Simulation summary

| Formula | Space group | Theory | Remark | Speed of sound (shear waves, polycrystal) [km s⁻¹] | θ_D^el [K] |
|---|---|---|---|---|---|
| Sc2Ti2Cu8InGa3 | I4/mmm, no. 139 | PET-OMat-S (machine-learned potential) | - | 1.718 | 233.0 |
| PdAsN | P213, no. 198 | PET-MAD-S 1.6 (machine-learned potential) | - | 3.164 | 439.7 |
| SrAlGaS4 | I222, no. 23 | HSE06 | - | 2.710 | 311.3 |
| Cs6GaBAs4 | C2, no. 5 | PET-OMat-S (machine-learned potential) | doubtful: it relaxed to a cell whose proportions differ from the given one's by over 8% | 1.077 | 101.4 |
| MgZn2Cd3S2Se4 | Cm, no. 8 | PET-OMAD-S (machine-learned potential) | - | 1.952 | 224.7 |
| Sr3Pd6Sn3As2P | Fmm2, no. 42 | PET-MAD-S 1.6 (machine-learned potential) | - | 1.747 | 210.8 |
| Ir4Sb3AsS4 | R3, no. 146 | PET-OMat-S (machine-learned potential) | - | 2.987 | 373.3 |
| Hf3ZrIr4Sb4 | P-42m, no. 111 | PBEsol | - | 2.276 | 274.4 |
| Ta4Ni3PtSi4 | P-43m, no. 215 | PET-OMat-S (machine-learned potential) | - | 2.339 | 312.3 |
| Ba2SrInGaSn2 | P1, no. 1 | MACE-MPA-0 (machine-learned potential) | - | 1.707 | 171.9 |
| Zr3Fe2Rh | P4/mmm, no. 123 | PBEsol | - | 2.482 | 330.0 |
| SrRuAlO6 | P312, no. 149 | r2SCAN | - | 3.004 | 426.5 |